First-principles data

According to r²SCAN, MoSc2 (space group P4/nmm) has a theoretical density of 4.81 g/cc, an E_hull (compound itself excluded from the hull) of 45 meV/atom, an atomisation energy per atom of 4.51 eV per atom and an electronic DOS g(EF) of 0.76 per eV per atom. According to r²SCAN, Cs2O3Sn2 (space group Pnma) has a net magnetic moment μ of 0.00 μ_B/atom. At the r²SCAN level, Ni2PdSc6 (space group P-3m1) shows an E_form of -0.44 eV per atom. According to r²SCAN, Nd4O14Sn3Ti (space group R-3m) has a theoretical density of 6.83 g/cc and an E_hull (compound itself excluded from the hull) of 16 meV/atom. According to r²SCAN+rVV10, B3Mn2 (space group Cmcm) (remark: the magnetic order is undecided) has a net magnetic moment μ of 0.92 μ_B/atom. According to r²SCAN, Ag7Cr8CuS32Zr8 (space group Fmm2) has a net magnetic moment μ of 0.00 μ_B/atom. According to r²SCAN+rVV10, a neutral Si vacancy in Na4SiO4 (space group P-1) (Si-rich) has an E_form of 13.99 eV. According to r²SCAN+rVV10, olivine-type CaGeMgO4 has an E_form of -2.73 eV per atom. According to r²SCAN, MoPd16Si15 (space group Cm) (remark: the magnetic order is undecided) has a largest atom-resolved magnetic moment of 1.48 μB, a volume magnetization μ0M of 0.00 T, an abs(P(EF)) of 0.00 % and a FM stabilisation energy against the most favourable competing order of -3 meV per magnetic atom. According to r²SCAN+rVV10, MoNbO6Sr2 (space group C2/m) has a theoretical density of 5.94 g/cc, an E_hull (compound itself excluded from the hull) of 1 meV/atom and an atomisation energy per atom of 6.35 eV per atom. According to r²SCANh, Cu3PS2Se2 (space group Pmn21) has a calculated minimum direct band gap of 1.59 eV, a calculated fundamental gap including spin–orbit effects of 1.58 eV, a theoretical density of 4.91 g/cc and an E_hull (compound itself excluded from the hull) of 20 meV/atom. According to r²SCAN, LaPd4In2 (space group I4/mmm) has a shear modulus of 33 GPa and an elastic modulus (E) of 89 GPa. According to the Wannier-Mott model (on r²SCAN's masses and permittivity), Al3As4In (space group P-43m) (remark: by the Wannier-Mott model) has a calculated excitonic binding energy entering the optical bandgap of 0.02 eV. At the r²SCAN level, the (101) surface of ZnGaAlTe4 (space group I-4) shows a surface energy σ of 0.36 J/m2. At the HSE06 level, CuO8RhS2 (space group C2/m) shows a calculated minimum direct band gap of 2.13 eV, a calculated fundamental gap including spin–orbit effects of 2.08 eV, a theoretical density of 3.76 g/cc and an E_hull (compound itself excluded from the hull) of 36 meV/atom. At the r²SCAN+rVV10 level, Bi4SeS5 (space group C2/m) shows a theoretical density of 6.36 g/cc, an E_hull (compound itself excluded from the hull) of 102 meV/atom and an atomisation energy per atom of 3.18 eV per atom. At the r²SCAN level, the In4La3Pt4(011) surface (space group Immm) shows a molecular H2S adsorption energy (DFT, r2SCAN) of -0.65 eV. At the r²SCAN level, the LaPtSn(11-20) surface (space group P-62m) shows a surface energy σ of 1.14 J/m2. According to r²SCAN+rVV10, pyrargyrite silver thioantimonite (space group R3c) has a theoretical density of 5.85 g/cc, an E_hull (compound itself excluded from the hull) of 15 meV/atom and an atomisation energy per atom of 3.26 eV per atom. In experiments on it, the density is 5.85 g/cm³ (pyrargyrite, 298 K). At the r²SCAN level, αII-vanadyl phosphate shows a theoretical density of 3.37 g/cc, an E_hull (compound itself excluded from the hull) of -73 meV/atom and an atomisation energy per atom of 5.61 eV per atom. At the r²SCAN level, Si16SrY15 (space group Cmm2) shows a theoretical density of 4.41 g/cc, an E_hull (compound itself excluded from the hull) of 20 meV/atom, an atomisation energy per atom of 5.19 eV per atom and an electronic DOS g(EF) of 0.49 per eV per atom. According to r²SCAN, AsErO4 (space group I41/amd) has a cell volume per atom of 12.8 Å^3/atom. According to r²SCAN, MnCo2Ga4 (space group P4/mmm) has a cell volume per atom of 13.7 Å^3/atom. At the r²SCAN level, LaRhH (space group Cmcm) shows an E_form of -0.71 eV per atom. At the the study of a defect (r²SCAN, against HSE06's band edges, with one trapped carrier's self-interaction removed) level, a vacant Sn site in O6SnTa2 (space group C2/c) shows a defect formation energy E_f (EF at midgap, most favorable chemical potentials) of 0.87 eV and a defect formation energy E_f (most stable site, EF at mid-gap, growth conditions favoring the defect) of 0.87 eV. According to r²SCAN, LuP3O9 (space group Cc) has an E_form of -2.70 eV per atom. At the r²SCAN level, the Cu4KS4(10-10) surface (space group P-3m1) shows a surface energy σ of 0.37 J/m2. At the r²SCAN+rVV10 level, ScIr2Sn2 (space group Pmmn) shows an elongation of the equilibrium crystal shape of 1.02, an ECS flatness of 1.04, a fraction of the Wulff shape covered by the predominant {hkl} family of 31 %, an average surface energy of the equilibrium crystal shape of 1.54 J/m2, a nanoparticle formation energy (size 5 nm) of -0.428 eV per atom and a Wadell sphericity of the Wulff polyhedron of 0.94. At the r²SCAN+rVV10, against HSE06's band edges level, Mg on Te's site in BaTeS3 (space group Pnma) shows a defect donor level below the conduction band edge of 1.93 eV, an energy of the defect's acceptor level (E_VBM = 0) of 1.53 eV and a depth of the deepest CTL from the closest band edge of 1.15 eV. At the HSE06 level, Ge6N11Sc3 (space group P4bm) shows a calculated energy band gap of 3.68 eV. At the r²SCAN level, the (100) surface of CoRu (space group Pmma) shows a work function φ of 4.86 eV. According to r²SCAN, harmonic, NbNi2Ir (space group Cmcm) has a frequency of the lowest-lying optic mode at the Brillouin-zone centre (r²SCAN, imaginary taken as negative) of 104 1/cm, an ω_max(Γ) (r2SCAN, no LO-TO splitting) of 251 1/cm, a lowest wavenumber of the cell-doubling phonons calculated with r2SCAN (negative if imaginary) of 77 1/cm, a softest unstable phonon frequency calculated with the r2SCAN functional (negative, or 0 if there is none) of 0 1/cm, a highest frequency in the r²SCAN phonon dispersion of 255 1/cm and a centre of gravity of the r²SCAN vibrational density of states of 181 1/cm.